Compound & Space group & Case & Theory & Remark & Result \\
\hline
neutral Al atom interacting with a neutral Ti atom in vacuum & - & head-on approach along the lowest potential curve found, at the stated c.m. energy & scalar-relativistic r²SCAN & not checked against measurements & distance of closest approach at 300 eV 0.650 Å; distance of closest approach at 1000 eV 0.4282 Å; distance of closest approach at 3000 eV 0.2738 Å \\
the aqueous cleavage of the Si-N bond of Si(NH2)F2-N(SiH3)2 (a cluster model of silicon nitride) by F⁻ & - & 3 further explicit waters, etchant at 1 mol/L, associative path & ωB97M-V/SMD//B3LYP-D4 & this method missed its lab check & electronic complexation energy (reactant complex minus separated reactants) -35.4 kJ mol⁻¹; ΔE‡_el (separated reactants → TS1, Si-F bond formation) -24.4 kJ mol⁻¹; electronic energy ΔE of the first intermediate (an adduct) with the separated reactants as zero -95.1 kJ mol⁻¹; electronic energy of the second transition state relative to the separated reactants (Si-O forms and 2 H transfers) -35.7 kJ/mol; electronic energy of the second intermediate (adduct) relative to the isolated reactants -129.1 kJ mol⁻¹; electronic energy of TS3 (H transfer) relative to the separated reactants -67.7 kJ mol⁻¹ \\
amorphous SiO2 surface with an OH density of 4.1 nm⁻² & - & reaction [C4H9O3P]H* + RuO4 → [C4H9O3P]ORuO2(OH)* at a full inhibitor layer of butylphosphonic acid (bound by BuPO3H2 + OH* → PC4H10O3* + H2O; 3.4 per nm²), less one molecule per cell,, simulation cell cross-section 1.45 nm² & rev-vdW-DF2//r²SCAN+rVV10 & not checked against measurements; one patch of a glass that a learned potential made; the slab has a lower form & apparent barrier (transition state vs. separated reactants) 0.63 eV; reaction barrier from the adsorbed state 1.09 eV; E(adsorbed products) − E(separated reactants) -0.97 eV \\
Br atom loss from gaseous TeBr3 to form TeBr2 & - & - & ωB97M-V//ωB97X-D3(BJ) & not checked against measurements & BDE(0 K) 0.95 eV \\
zinc blende GaP & - & hydrogen atom occupying a phosphorus lattice site (H(P)), +2 charge state, H displaced from the lattice site on relaxation, without phonon–carrier scattering & HSE06 (partly with r²SCAN force constants) + T-matrix and Boltzmann transport & the same calculation in r2SCAN missed its lab check on dopants that give free carriers; the defect's scattering is probably a little low; rough, as an atom is too loosely held to be harmonic & lattice thermal conductivity at 300 K for a defect concentration of 1 × 10¹⁷ cm⁻³ 111 W/(m K); κ_lat(300 K) at a defect concentration of 1×10¹⁸ cm⁻³ 94.6 W/(m K); phonon thermal conductivity at 300 K and a defect density of 1 × 10¹⁹ cm⁻³ 56.8 W/(m K); kph (300 K, defect conc. 1e20 cm⁻³) 25.3 W/(m K) \\
amorphous mixed oxide of indium, gallium and zinc in the atomic proportions 1:3:6 & - & O atom (bonded to 2 In and 2 Zn at 2.01 to 2.25 Å), non-defective cell, melt-quench realization 4 & HSE06 on r²SCAN geometries & such values missed their lab check; a learned potential made the glass & nuclear quadrupole coupling constant C_Q of ¹⁷O -1.51 MHz \\
a single Cu adatom on bare TaC(100) & - & - & transition-state theory on rev-vdW-DF2 with r²SCAN+rVV10's prefactor & the same calculation in r2SCAN+rVV10 missed its lab check on barriers & hopping rate per path in the easiest direction at 25 °C 3.6e+09 s⁻¹; hopping rate per path in the easiest direction at 100 °C 1.2e+10 s⁻¹; hopping rate per path in the easiest direction at 250 °C 5.1e+10 s⁻¹ \\
β-Si3N4 & P63/m & Cd on Si's site, net spin 1 μB at charge +1 and 2 μB at charge 0 & DD-r²SCAN + one-dimensional multiphonon theory with HSE06 coupling & the spin is unsure; a lower electronic state was found; one vibration describes it poorly; from an extrapolated curve; such values missed their lab check badly, and real capture can be far faster & hole capture cross-section σp at 300 K via direct multiphonon emission, defect charge q = 0 before capture 3.8e-21 cm² \\
zinc blende AlAs & - & phosphorus atom occupying an arsenic lattice site (P(As)), N_defect = 1E+20 cm-3, zero defect charge & HSE06 (partly with r²SCAN force constants) + T-matrix and Boltzmann transport & the same calculation in r2SCAN missed its lab check & mean phonon-defect scattering rate at 0.5 THz (force-constant perturbation only) 0.00020 ns⁻¹; mean phonon-defect scattering rate at 1 THz (force-constant perturbation only) 0.0037 ns⁻¹; mean phonon-defect scattering rate at 1.5 THz (force-constant perturbation only) 0.028 ns⁻¹; mean phonon-defect scattering rate at 2 THz (force-constant perturbation only) 0.15 ns⁻¹; mean phonon-defect scattering rate at 3 THz (force-constant perturbation only) 2.9 ns⁻¹; mean phonon-defect scattering rate at 4 THz (force-constant perturbation only) 4.0 ns⁻¹ \\
the aqueous equilibrium [MoO3(OH)]⁻ + C2H4O2 ⇌ [MoO3(C2H3O2)]⁻ + H2O & - & ligand, in any protonation state: acetate & DLPNO-CCSD(T)/CBS//B3LYP-D4 plus ωB97M-V/SMD solvation with no outer waters & not checked against measurements, and ωB97M-V/SMD's mean absolute error on binding constants is 8.1 log units & logarithm of the equilibrium constant (log_10 K) at 25 °C -0.6 \\
Mo2GaC MAX phase & P63/mmc & r2SCAN structure & HSE06 + Boltzmann transport with a constant relaxation time & the same calculation in r2SCAN missed its lab check on Hall coefficients for a constant mean free path; the mean Hall coefficient's sign depends on the scattering that is assumed; so anisotropic that a polycrystal's value can lie far from the mean & ordinary RH at 295 K (H ∥ a, low-field limit, negative if electron-like) -0.442 ×10⁻¹⁰ m³/C; ordinary weak-field Hall coefficient at 295 K with the field along the c axis (negative for electron-like carriers) 0.345 ×10⁻¹⁰ m³/C; directional mean of the ordinary Hall coefficient for ωcτ ≪ 1 at 295 K (RH < 0 for electrons) -0.180 ×10⁻¹⁰ m³/C \\
a free-standing (001) film of 6 cation layers cut from polar orthorhombic (Pca21) ZrO2 & - & polar axis c, with 2 NH3 taken up on each face per 27 Å² cell, faces named by its polarization as cut & r²SCAN+rVV10 & not checked against measurements; the lowest empty level may be a vacuum state; the film left that phase as it relaxed, and what it became depends on the search; sensitive to the arrangement of H; the k-mesh can miss a band edge & electron affinity (positive polarization face) 0.44 eV; P− surface electron affinity 1.64 eV; calculated band gap (counting any surface states) 3.38 eV \\